First-principles data

| Compound | Space group | System | Method | Remark | Result |
|---|---|---|---|---|---|
| elementary step C2H5* + * → CH3* + CH2* on Al-terminated Ni2Al3(10-11) | - | - | RPBE//rev-vdW-DF2 | - | ETS − EIS, with the adsorbed reactant as initial state 1.94 eV |
| HfO2(-111) (monoclinic, clean surface) | - | O atom (bonded to C and Al, and to Hf of the surface) of intact adsorbed AlMe2(OiPr), surface coverage 0.76 nm⁻² | r2SCAN on r2SCAN+rVV10 geometries | - | ground-state q_Bader(O) -1.34 e; O Bader charge (core-hole state, incl. hole charge) -0.79 e; screening electrons gained by the adsorbate with the core hole (Bader count, which overstates charge transfer) 0.18 |
| Ge-I | - | substitutional tin dopant adjacent to a substitutional antimony dopant, at the measured lattice, charge +1, atom: Sb with 3 Ge at 2.61 Å and 1 Sn at 2.76 Å, part of the defect | PBEsol ΔSCF on r2SCAN geometries | such values missed their lab check, which had only other elements; one k-point can split like atoms by about 0.3 eV | Sb 3d XPS chemical shift vs. Sb on the Ge site (q = +1) -0.09 eV |
| 4H-SiC | - | aluminum on the carbon site, 4H polytype, C(h) site, +4 charge state, 1 unpaired electron, off-site Al akin to an interstitial adjacent to a vacancy, 1×10^20 cm⁻³ defects, no phonon–carrier scattering, directional average | HSE06 (partly with r2SCAN force constants) + T-matrix and Boltzmann transport | the same calculation in r2SCAN missed its lab check on dopants that give free carriers; leaves out scattering by the defect's spin or reorientation; rough, as its electronic state depends on the k-points | phonon thermal conductivity at room temperature with the defect's mass mismatch but unchanged force constants 408 W/(m·K) |
| Si self-diffusion along the Σ9 (114)[1-10] symmetric tilt grain boundary in diamond-cubic Si | - | defect charge 0 | HSE06 hybrid DFT | not checked against measurements; not relaxed in its magnetic state | activation energy difference relative to bulk diffusion, along the easiest direction -1.67 eV |
| B1 MgO | - | hydrogen interstitial adjacent to scandium on the magnesium site, spin-1/2 defect with charge +1 in a roughly C_3v configuration | r2SCAN on HSE06 geometries | this charge is never the stable one | integrated spin density summed over all H sites 0.44 electrons; integrated spin density summed over all Mg sites 0.02 electrons; integrated spin density summed over all O sites 0.49 electrons; integrated spin density summed over all Sc sites 0.05 electrons |
| amorphous In-Ga-Zn oxide (In:Ga:Zn = 2:1:3) | - | O atom (neighbours Ga at 1.86 Å (which has 4 O), Zn at 1.98 Å (4 O), Zn at 2.06 Å (4 O), In at 2.25 Å (6 O)), defect-free, quenched sample 6, 1 eV broadening, energy scale calibrated to ZnO's measured peak | r2SCAN with half a core hole | not checked against measurements; a learned potential made the glass | O K-edge σ_abs at peak 1 of 2 1.18 Mb; oxygen K-edge photoabsorption cross section at peak 2 of 2 1.14 Mb |
| regular Hf atom (as a self-trapping site) near the interface of HfO2/SiO2 on Si(110) | - | a-SiO2, 0.5 Å from interface 3, the 2nd SiO2/HfO2 interface, site with 5 O neighbours | HSE06 hybrid DFT | one site in one model; shallow levels aren't counted | stable charge state throughout the Si band gap 0.00 e |
| OH-terminated α-cristobalite SiO2(101), 4.9 single SiOH/nm² | - | reaction O-V(NEtMe)3* + H2O → O-V(NEtMe)2(OH)* + HNEtMe (co-reactant's ligand exchange; following O-H* + V(NEtMe)4 → O-V(NEtMe)3* + HNEtMe; the grafted V is bonded to one O of the surface), periodic surface cell, 1.63 nm² | r2SCAN+rVV10 | - | ΔZPE_ads before reaction 0.13 eV; change in the reaction energy on including ZPE, for separated reactants going to separated products 0.13 eV |
| zinc-blende InP | F-43m | magnesium on the indium site adjacent to beryllium on the indium site, minimum-energy configuration at every charge state | r2SCAN meta-GGA | the pair may not be bound | charge-state transition level (0/2-) referenced to the VBM 0.01 eV; pressure coefficient of the (0/-2) transition level relative to the valence band maximum -50 meV/GPa; pressure coefficient of the (0/-2) transition level relative to the conduction band, as depth below the CBM 135 meV/GPa |
| gaseous Te(NH2)(NEtMe) | - | name: amido(ethylmethylamido)tellurium | G0W0@ωB97X-D3(BJ)//ωB97X-D3(BJ) | not checked against measurements | binding energy of occupied level 2 counted down from the HOMO, degenerate levels counted once 8.7 eV; binding energy of occupied level 3 counted down from the HOMO, degenerate levels counted once 10.3 eV; binding energy of occupied level 4 counted down from the HOMO, degenerate levels counted once 11.1 eV; binding energy of occupied level 5 counted down from the HOMO, degenerate levels counted once 12.7 eV; binding energy of occupied level 6 counted down from the HOMO, degenerate levels counted once 13.2 eV; binding energy of occupied level 7 counted down from the HOMO, degenerate levels counted once 13.6 eV |
| MoO2F2(a) → MoO2F(a) + F(a) on the Mo(110) surface with a preadsorbed aluminum density of 14.3 atoms/nm² | - | cell cross-section 1.12 nm^2 | harmonic transition-state theory on RPBE//rev-vdW-DF2 | an adsorbed state may be short-lived; it may split as it lands; may be too fast, as any rise to the separated fragments isn't counted | base-10 logarithm of the forward reaction rate constant in s⁻¹ at 200 °C 12.6; base-10 logarithm of the forward reaction rate constant in s⁻¹ at 300 °C 12.6; base-10 logarithm of the forward reaction rate constant in s⁻¹ at 400 °C 12.6 |
| HfN | Fm-3m | freestanding NW (wire axis ∥ [100], D = 0.44 nm), 6 atoms per unit cell, composition Hf3N3 | r2SCAN meta-GGA | magnetic here, unlike the bulk, perhaps spuriously; another spin state competes | largest atomic moment, m_max 0.03 μ_B; minimum local magnetic moment (negative if antiparallel to the largest) 0.00 μ_B; sum of local magnetic moments per 6-atom cell 0.06 μ_B |
| Mn ad-cluster of 3 atoms on Ti(0001) | - | most favorable adsorption geometry found, cluster unreacted with the surface | DFT (PBEsol) | the same calculation in r2SCAN+rVV10 missed its lab check; rests on an intact structure that is metastable against reacting with the surface; the program warned about an electronic state; the slab's magnetism may be an artefact; its magnetic state differs between methods | binding energy per atom relative to free atoms (positive = bound) 3.96 eV |
| interstitial N in the Si4O5N2/Si(001) interface region | - | depth 1.5 Å in Si (interface 2), bonded to 3 Si in charge state +1 and to 2 Si in charge state -1 | HSE06 hybrid DFT | one site in one model; includes a wider rearrangement of the stack; its rebonding leaves an atom further out short of a bond; this method missed its lab check | (0/-1) charge transition level above the Si VBM 0.89 eV; separation of the Si conduction-band bottom from the 0/-1 charge-state transition level, E_CBM − ε 0.23 eV; defect level (0/-1) above EV of a-Si4O5N2 3.10 eV; separation between the amorphous Si4O5N2 conduction-band edge and the 0/-1 trap level, EC − Et 2.90 eV |
| bare GaN(10-10) | - | recoil ejection of Ga from the surface, kick 25° from the outward normal at a random open azimuth to the Ga atom, which has 3 Ga-N bonds to the surface and lies 0.26 Å below the highest atom, 0.99 nm² cell at 0 K, one trajectory after a recoil of 10.73 eV | r2SCAN molecular dynamics | - | outward normal displacement of Ga at t = 11.44 fs 0.55 Å; outward normal displacement of Ga at t = 22.7 fs 1.05 Å; outward normal displacement of Ga at t = 35.57 fs 1.54 Å; outward normal displacement of Ga at t = 49.97 fs 2.03 Å; outward normal displacement of Ga at t = 66.08 fs 2.52 Å; outward normal displacement of Ga at t = 85.73 fs 3.05 Å |
| amorphous oxide of Ga and Zn in the atomic ratio 1:1 | - | O atom (bonded to 2 Ga and 1 Zn; 3.23 Å from the defect) at interstitial H (charge -1; as a hydroxyl; nearest metals Zn at 2.2 Å, Zn at 2.4 Å, Ga at 2.5 Å, Ga at 3.0 Å and Ga at 3.0 Å) | r2SCAN meta-GGA | not checked against measurements; a learned potential made the glass; metals trap two of the electrons; includes a lasting rearrangement of the glass; without the cell's charged background, about 0.2 eV higher per unit of positive charge; with the core hole its sign may differ | ΔEB(O 1s, initial state) with respect to the pristine-film O average 0.14 eV; initial-state contribution to the O 1s binding energy shift, referenced to the same atom with no defect present 0.05 eV |
| WO3 | P21/c | platinum on the tungsten site | DD-RSH-CAM | this charge state isn't settled | Pt–O nearest-neighbour bond length for charge +4 1.87 Å; Pt dopant offset from the lattice site at q = +4 0.43 Å; Pt–O nearest-neighbour bond length for charge +1 1.90 Å; Pt dopant offset from the lattice site at q = +1 0.25 Å; Pt–O nearest-neighbour bond length for charge 0 1.89 Å; Pt dopant offset from the lattice site at q = 0 0.26 Å |
| surface dissociation step SiHF3* + * → SiHF2* + F* on Co/Si-terminated CoSi2(110) | - | - | rev-vdW-DF2 | it probably has a faster way to split | Si-F bond length in the transition state (breaking bond) 1.74 Å; ν_imag of the transition state (magnitude, slab frozen) 73 1/cm; Bader charge on the adsorbate in the transition state (net) -0.46 e; zero-point energy contribution to the forward activation barrier -0.04 eV |
| CoCl2(10-14) | - | ligand transfer Cl* + CF3COOH → CF3COO* + HCl, which hands CF3COO to a top Co atom (originally bonded to 5 Cl), 1.49 nm² cell | HSE06-D3(BJ)//r2SCAN+rVV10 | r2SCAN+rVV10 missed its lab check on barriers; a lower path may exist | activation energy Ea, referenced to the adsorbed state 0.97 eV; transition-state energy relative to the separated reactants 0.19 eV; backward barrier from the adsorbed product state 0.09 eV; largest cumulative energy rise from any state to a later one on the reaction and desorption pathway 1.17 eV |
| amorphous oxide with a metal composition of In:Ga:Zn = 2:1:1 | - | O atom (bonded to 1 In, 1 Ga and 2 Zn; 3.90 Å from the defect) at interstitial H (charge -1; as a hydroxyl; nearest metals Zn at 2.6 Å, Ga at 2.7 Å, In at 2.7 Å, In at 2.7 Å and Zn at 3.1 Å) | HSE06 on r2SCAN geometries | such values missed their lab check; a learned potential made the glass; it may ionize in a larger cell; metals trap two of the electrons, and in HSE06 such forms are almost never as stable as charge +1; the sign means little, as η is near 1 | ¹⁷O quadrupole coupling constant (C_Q) 3.52 MHz |
| Al(100) surface carrying 6.3 adsorbed nitrogen atoms per nm², with no termination before adsorption | - | 1.27 nm^2 surface supercell | r2SCAN+rVV10 | a rebuilt layer, which a real surface needn't reach; this method missed its lab check on level shifts | electronic work function 3.86 eV; change in work function from the unmodified surface -0.56 eV |
| wurtzite AlN | P63mc | zirconium on the aluminum site adjacent to scandium on the aluminum site, defect charge -1, total spin 1, approximate point group Cs | DD-PBE0 on HSE06 geometries | - | integrated spin density summed over all Al sites 0.29 electrons; integrated spin density summed over all N sites 0.42 electrons; integrated spin density summed over all Sc sites 0.45 electrons; integrated spin density summed over all Zr sites 0.84 electrons |
| low-density amorphous InGaZnO4 (5.24 g/cm³) | - | Ga atom (bonded to 4 O; 2.53 Å from the defect) at an O vacancy (charge +2; the missing O was bonded to 1 In, 1 Ga and 1 Zn; nearest metals Zn at 1.8 Å, In at 2.3 Å, Ga at 2.5 Å, Ga at 3.5 Å and In at 4.0 Å) | LAK on r2SCAN geometries | such values missed their lab check; a learned potential made the glass; includes a lasting rearrangement of the glass | ⁷¹Ga C_Q -18.6 MHz |
| otherwise clean InAs(110) surface | - | reaction SiH3* → SiH2* + H* (decomposition of an adsorbed fragment; the group's H moves to a surface In atom that is two bonds from its site, and its Si atom bonds to a surface As atom that is bonded to its site) at two bonded surface atoms (In-SiH3 and As-H), periodic surface cell, 1.57 nm² | transition-state theory on RPBE//r2SCAN+rVV10 | r2SCAN+rVV10 missed its lab check on barriers | decadic logarithm of the kinetic constant for passing over the barrier, k in s⁻¹, at 400 °C -0.2; decadic logarithm of the kinetic constant for passing over the barrier, k in s⁻¹, at 550 °C 2.0; decadic logarithm of the kinetic constant for passing over the barrier, k in s⁻¹, at 700 °C 3.5 |
| β-Ga2O3(010) with no adsorbed species | - | gain peak (mostly the Mo-O stretch of O bonded to Mo) in the infrared difference spectrum (after less before, reacting groups only, field normal to the surface, 20 cm-1 line width) of the step MoO2Cl2 → MoO2Cl* + Cl*, supercell cross-section 1.4 nm² | r2SCAN+rVV10 | not checked against measurements; other bonds also changed, which the equation doesn't show; the product may have lower forms | IR band strength gained per cell, quoted for a single line with the same peak height 61 km/mol |
| otherwise hydrogen-covered InN(0001) surface | - | reaction GaCH3(g) + NH2* → NH(GaH(CH3))* (insertion in a surface bond) at a surface In atom, H coverage of 3/4 monolayer, adjacent In-H group, surface supercell of 1.30 nm² | transition-state theory on r2SCAN+rVV10 | not checked against measurements; its electronic state is in doubt; the path was followed in a higher electronic state; the surface has already gained unpaired spins; the surface rearranged as it relaxed | log10 k (s⁻¹) for barrier crossing from the adsorbed state, 400 °C 3.1; log10 k (s⁻¹) for barrier crossing from the adsorbed state, 550 °C 5.1; log10 k (s⁻¹) for barrier crossing from the adsorbed state, 700 °C 6.4 |
| polar o-HfO2 co-doped with cation-site Sc (6.25%) and anion-site H (3.12%) | - | σ = 0, one Hf30Sc2O62H2 SQS supercell, coherent polarization reversal with polar/spacer layer exchange | HSE06 on r2SCAN+rVV10 geometries | another path to the same state is lower | calculated electronic band gap (at the transition state) 6.21 eV |
| an O vacancy near the interface of HfO2 on In-terminated InP(001) | - | 0.3 Å into the amorphous HfO2 from interface 1, the upper cation-terminated (001) face of InP against HfO2, at a site bonded to 1 Hf + 2 In | HSE06 hybrid DFT | one site in one model; a metastable level; includes a wider rearrangement of the stack; this method missed its lab check; includes rebonding | vertical charge transition level above the InP VBM (charge +1 → 0) 1.95 eV; energy gained by relaxing the defect in charge state 0 from the geometry of charge state +1 1.10 eV; vertical charge transition level above the InP VBM (charge 0 → +1) 0.63 eV; energy gained by relaxing the defect in charge state +1 from the geometry of charge state 0 0.22 eV; mass-weighted distortion ΔQ (+1/0) 13.1 amu^½ Å |
| HfO2 with the monoclinic P21/c structure, La acceptors on 12.5% of the cation sublattice, O-site vacancies (3.12%) providing charge compensation | - | polar-phase (111) in-plane lattice, ε∥ = +2%, this phase in its lowest-energy epitaxial orientation, single quasirandom Hf28La4O62 supercell | r2SCAN+rVV10 | - | Q_Bader(La), mean 2.15 e |
| amorphous oxide of In and Ga in the atomic ratio 1:5 | - | Ga atom (bonded to 4 O; 3.96 Å from the defect) at an O vacancy (charge 0; the missing O was bonded to 1 In and 2 Ga; nearest metals Ga at 1.3 Å, Ga at 1.4 Å, In at 2.6 Å, Ga at 3.3 Å and In at 3.7 Å) | r2SCAN meta-GGA | not checked against measurements; a learned potential made the glass; with the core hole its sign may differ | ΔEB(Ga 1s, initial state) with respect to the pristine-film Ga average 0.12 eV; initial-state contribution to the Ga 1s binding energy shift, referenced to the same atom with no defect present 0.04 eV |
| OH-terminated m-ZrO2(-111) (4.5 bridging OH nm⁻²) | - | C atom (in C4H12HfN2; bonded to 3 H and N; one of 4 alike) of the adsorbed product of the step O-H* + O-Hf(NMe2)3* → (O)2Hf(NMe2)2* + HNMe2 (earlier: Hf(NMe2)4 binds at O-H and loses NMe2 as HNMe2), surface coverage 0.75 nm⁻² | r2SCAN ΔSCF on r2SCAN+rVV10 geometries | its lab check passed, but had no case like this; the product may have lower forms | C 1s binding energy (referenced to the vacuum level of the adsorbate-free surface, calibrated to one measured line) 290.06 eV |